Simulation summary

Hf6CuAg5 in No. 35 by optB88-vdW (remark: doubtful: it includes the strain energy of another functional's geometry) -> energy of mixing from HfCu and HfAg in the P4/nmm structure 11.46 meV/atom
Hf3Cu2Ag in Cmm2 by LDA (remark: doubtful: it includes the strain energy of another functional's geometry) -> energy of mixing from HfCu and HfAg in the P4/nmm structure 23.05 meV/atom